First-principles data

Calculations on ordered Hf0.5Zr0.5P (P6_3mc) with r2SCAN meta-GGA yield an unscreened free-carrier plasma energy ħω_p of 3.29 eV, an unscreened plasma energy (minimum over polarisation directions) of 2.51 eV, a ħω of the lowest plasmon of 19.14 eV, a −ε′/ε″ (633 nm) of 0.11, a solar absorptivity of the opaque material of 45 % and a luminous transmittance of a 10 nm thick film of 27 %.